Computed values

| formula | symmetry | case | theory | in-plane strain for the best simple epitaxial match to the silicon (111) substrate [%] | misfit strain for the best symmetry-preserving match to Si(111) [%] | epitaxial strain on Si(111) (best simple symmetry-preserving lattice match) [%] | smallest commensurate supercell area on Si(111) with at most 2% strain [Å²] |
|---|---|---|---|---|---|---|---|
| Ge₃Te₂Cl₆ | P3̄ | substrate: Si(111) | r²SCAN+rVV10 | 1.3 | 1.3 | 1.3 | 38 |